DFT results

1. carbon in Fd-3m, No. 227, Ge_C–B_C pair, charge 0, spin 1/2, about C3v symmetry, nucleus: C with 1 B at 1.54 Å and 3 C at 1.54 Å, 1.54 Å from the atom with the most spin, mean of 3 alike: r²SCAN on HSE06 geometries (remark: in a test radical the isotropic part was over 25% off the all-electron value) isotropic ¹³C hyperfine coupling a 1.97 MHz, axial ¹³C hyperfine coupling b (A∥ = a + 2b) 5.18 MHz
2. 4H-silicon carbide in P6_3mc, No. 186, Ge_Si–B_C pair, 4H polytype, charge +1, spin 1, on the hexagonal site of Si and the quasi-cubic site of C, about C1 symmetry, nucleus: C with 4 Si at 1.88 to 1.90 Å, 3.04 Å from the atom with the most spin: hybrid DFT (HSE06) (remark: the ground state is unsure) isotropic ¹³C hyperfine coupling a 5.91 MHz, axial ¹³C hyperfine coupling b (A∥ = a + 2b) 4.02 MHz, net spin on the atom (in its Voronoi cell) 0.084 electrons, net s spin on the atom (in its PAW sphere) 0.003 electrons, net p spin on the atom (in its PAW sphere) 0.051 electrons